Calculated properties

Within GGA-PBEsol, BaGa2As2O7 (space group R32) is found to have a heat of formation of -1.9 eV/atom.

Within GGA-PBEsol, CoAgNi4Ga2 (space group I4/mmm) is found to have a heat of formation of -0.1 eV/atom.

ordered Sc0.25Ga0.25Al0.5N (space group Cmmm) was studied in DFT-LDA (remark: doubtful: it includes the strain energy of another functional's geometry), where its heat of formation equals -1.6 eV/atom.

Within rSCAN, ordered Zn0.25Hg0.75Se (space group R3m) (remark: doubtful: it includes the strain energy of another functional's geometry) is found to have a heat of formation of -0.4 eV/atom.

BaPdTe2 (space group I-4m2) was studied in SevenNet-l3i5 (machine-learned potential), where its heat of formation equals -1.0 eV/atom.

Within DFT-LDA, Ga2SbSe4 (space group I4/m) (remark: doubtful: it includes the strain energy of another functional's geometry) is found to have a heat of formation of -0.3 eV/atom.

MgPdInSn (space group P3m1) was studied in optB86b-vdW, where its heat of formation equals -0.3 eV/atom.

Within rMS-RPBEl, NaRhF6 (space group R-3) (remark: doubtful: it relaxed to a cell whose proportions differ from the given one's by over 8%) is found to have a heat of formation of -1.7 eV/atom.

Within HSE, ordered CaZn0.75Hg0.25As (space group P1) is found to have a heat of formation of -0.8 eV/atom.

PdNiSn4 (space group R-3m) was studied in BEEF-vdW, where its heat of formation equals -0.2 eV/atom.

Within BLYP, MoCo5 (space group Cmmm) (remark: doubtful: it includes the strain energy of another functional's geometry) is found to have a heat of formation of 0.1 eV/atom.

Within DFT-LDA, BaYNO (space group P4/mmm) (remark: doubtful: it includes the strain energy of another functional's geometry) is found to have a heat of formation of -2.0 eV/atom.

Within N12, Sc3Se2P2 (space group C2/m) is found to have a heat of formation of -1.2 eV/atom.

sodium antimony disulfide (space group Pm) was studied in PET-OMat-S (machine-learned potential), where its heat of formation equals -0.7 eV/atom.

ScTi4Cu (space group P4/mmm) was studied in PET-MAD-S 1.6 (machine-learned potential) (remark: doubtful: it relaxed to a cell whose proportions differ from the given one's by over 8%), where its heat of formation equals 0.0 eV/atom.

Rh2MgIn (space group P4/mmm) was studied in r²SCAN, where its heat of formation equals -0.6 eV/atom.